Calculated properties

crystal, system, functional, remark, result
gaseous MoO(acac)2, name: bis(acetylacetonato)oxomolybdenum, ωB97M-V//ωB97X-D3(BJ), not checked against measurements; a ground state's spin is unsure, adiabatic electron affinity 0.27 eV; anion vertical detachment energy 1.50 eV
the reaction SiH3Cl* → SiH2Cl* + H* on Si-terminated tetragonal MoSi2(112) precovered with 14.5 F per nm², 1.24 nm² cell, rev-vdW-DF2, "this method missed its lab check on clean surfaces' barriers; the layer has a lower arrangement that the search missed; the surface itself rearranges; the layer rearranges into a higher form than its reference, and a lower one may exist; may include a further rebuilding of the surface; it binds differently on the clean surface", "energy of the transition state less that on the clean surface, both relative to the gas 1.05 eV"